{"compound": "Cs2Cu2PaSe4", "space_group": "C2/m", "method": "r2SCAN+rVV10 shifted to the HSE06 gap", "n(589 nm, E ⊥ ab)": 2.38, "real part of the refractive index for E ∥ b at 589 nm": 2.60, "n_a(589 nm)": 2.66}